Ca3ZrZn4 (P4/mmm)
functional: DFT (r2SCAN)
λ_dip (reflectance): 520 nm
dip reflectivity R_dip: 46 %

CuAgZn4 (P4/mmm)
functional: DFT (r2SCAN)
λ_dip (reflectance): 650 nm
dip reflectivity R_dip: 63 %

TaOs3Be8 (P3m1)
functional: DFT (r2SCAN)
λ_dip (reflectance): 560 nm
dip reflectivity R_dip: 50 %

BaNiSi (P213)
functional: DFT (r2SCAN)
λ_dip (reflectance): 400 nm
dip reflectivity R_dip: 35 %

IrGaAl4 (I41/amd)
functional: DFT (r2SCAN)
λ_dip (reflectance): 580 nm
dip reflectivity R_dip: 38 %

LaYBiAs (R3m)
functional: r2SCAN+rVV10
λ_dip (reflectance): 600 nm
dip reflectivity R_dip: 33 %

Mg2NiPdGa4 (Amm2)
functional: DFT (r2SCAN)
λ_dip (reflectance): 580 nm
dip reflectivity R_dip: 53 %

SrNiSb (P-6m2)
functional: r2SCAN+rVV10
λ_dip (reflectance): 410 nm
dip reflectivity R_dip: 16 %

Sr3Ni4Ga4 (I-43m)
functional: DFT (r2SCAN)
λ_dip (reflectance): 670 nm
dip reflectivity R_dip: 48 %

Sc2MgHfAs4 (P2/m)
functional: DFT (r2SCAN)
λ_dip (reflectance): 400 nm
dip reflectivity R_dip: 38 %

FeCo2 (P-3m1)
functional: DFT (r2SCAN)
λ_dip (reflectance): 480 nm
dip reflectivity R_dip: 47 %

La2AgZn (Fm-3m)
functional: DFT (r2SCAN)
λ_dip (reflectance): 580 nm
dip reflectivity R_dip: 54 %

YScNiRu (P4mm)
functional: DFT (r2SCAN)
λ_dip (reflectance): 470 nm
dip reflectivity R_dip: 41 %

Sc2ZrRh5B2 (P4/mbm)
functional: DFT (r2SCAN)
λ_dip (reflectance): 520 nm
dip reflectivity R_dip: 44 %

Sr2Au6Si3 (P-62m)
functional: DFT (r2SCAN)
λ_dip (reflectance): 390 nm
dip reflectivity R_dip: 36 %

RhPdZnSn (F-43m)
functional: DFT (r2SCAN)
λ_dip (reflectance): 460 nm
dip reflectivity R_dip: 33 %